First-principles data

According to r²SCAN+U, cubic cesium hexafluoromanganate(IV) (space group No. 225) has a density of 4.03 g/cm³. Measurements on it find a density of 4.068 g/cm³ (K2PtCl6 type, X-ray density). At the r²SCAN+rVV10 level, cubic Nd2N3 (space group No. 220) shows a shear modulus of 85 GPa and a Young's modulus of 215 GPa. At the DFT (PBE) level, tetragonal NbBaLiO4 (space group No. 82) shows a formation energy of -2.72 eV/atom. At the DFT (r2SCAN) level, hexagonal SrTh2O6 (space group No. 194) shows a formation energy of -3.40 eV/atom.